bronze-phase TiO<sub>2</sub>; DFT-HSE06 (remark: doubtful: it includes the strain energy of another functional's geometry); energy relative to anatase: 1.11 meV/atom